Simulation summary

* trigonal As1 La1 Li3 P1 (P3m1): DFT-r2SCAN CBM effective mass 0.34 m0
* InSe, sheet, +0.75% biaxial strain in its plane: TPSS CBM effective mass 0.19 m0
* CdHgZn3Te5 (Cm), +3% uniaxial strain along [001]: PBE+D4 CBM effective mass 0.04 m0
* Sb2 Se2 Te1, two-dimensional structure, in-plane uniaxial ε = +2.25%, ⊥ shortest lattice translation, other dimensions kept constant: DFT-PBE CBM effective mass 0.10 m0
* 1T-HfS2 (P-3m1), +1% uniaxial strain along [1-100]: PBE+D3(BJ) (remark: doubtful) CBM effective mass 0.55 m0
* CdTiO2Cl2 (Pmm2): DFT (LDA) (remark: doubtful) CBM effective mass 0.97 m0
* BaAl2HfO6 (R32): DFT-PBEsol CBM effective mass 0.54 m0
* orthorhombic H2 K1 Na1 S2 (Pccm): DFT-PBE CBM effective mass 0.43 m0